{"compound": "one CO2 molecule on free-standing monolayer h-BN with a ten-atom hole (two fused rings) whose 8 rim atoms each carry one H", "system": "the relaxed defect's two sides differ, and one is called the upper", "method": "transition-state theory on rev-vdW-DF2 on r²SCAN+rVV10 geometries", "remark": "not checked against measurements; rough, by a factor of ten or more; no tunnelling", "log10 of the rate of crossing the barrier through the sheet in s⁻¹ (per opening, from the gas at 1 bar, 25 °C)": 4.6, "log10 of the rate of crossing the barrier through the sheet in s⁻¹ (per opening, from the gas at 1 bar, 400 °C)": 5.4}
{"compound": "one molecule of N2 on a freestanding graphene monolayer missing one six-membered ring, with one hydrogen atom on each of the 6 pore-edge atoms", "method": "transition-state theory on rev-vdW-DF2 on r²SCAN+rVV10 geometries", "remark": "not checked against measurements; rough, by a factor of ten or more; no tunnelling", "log10 of the rate of crossing the barrier through the sheet in s⁻¹ (per opening, from the gas at 1 bar, 25 °C)": -26.2, "log10 of the rate of crossing the barrier through the sheet in s⁻¹ (per opening, from the gas at 1 bar, 400 °C)": -8.7}
{"compound": "one Ar atom on free-standing monolayer h-BN with a four-atom hole (one N and its three neighbours) whose 6 rim atoms each carry one H", "method": "transition-state theory on RPBE-D3(0) on r²SCAN+rVV10 geometries", "remark": "not checked against measurements; rough, by a factor of ten or more; no tunnelling", "log10 of the rate of crossing the barrier through the sheet in s⁻¹ (per opening, from the gas at 1 bar, 25 °C)": -23.5, "log10 of the rate of crossing the barrier through the sheet in s⁻¹ (per opening, from the gas at 1 bar, 400 °C)": -7.0}
{"compound": "single H2 molecule on a pristine freestanding hexagonal SiO2 bilayer", "method": "transition-state theory on RPBE-D3(0) on r²SCAN+rVV10 geometries", "remark": "not checked against measurements; rough, by a factor of ten or more; no tunnelling", "log10 of the rate of crossing the barrier through the sheet in s⁻¹ (per opening, from the gas at 1 bar, 25 °C)": 4.3, "log10 of the rate of crossing the barrier through the sheet in s⁻¹ (per opening, from the gas at 1 bar, 400 °C)": 6.7}